crystal, symmetry, method, theoretical density [g/cm³], cohesive energy Ec [eV per atom], DOS at the Fermi level [per eV per atom]
RbNi2AsP, P4/nmm, r²SCAN, 5.00, 3.76, 0.477